Simulation summary

With DFT (PBEsol), we obtain for Sn2AuPdSr in P4/nmm a formation energy of -0.67 eV atom⁻¹. With DFT (r2SCAN), we obtain for a neutral Ti vacancy (V_{Ti}) (next to 2 C and 4 O) in Ti4CO5 in P-1 (30-atom cell, μ_i = μ_i(pure element)) an E_f of 4.13 eV.